{"compound": "CdTaN2", "space_group": "I4_1/amd", "method": "PET-MAD-S 1.6 (machine-learned potential)", "remark": "without LO-TO splitting", "highest zone-center phonon [cm-1]": 575}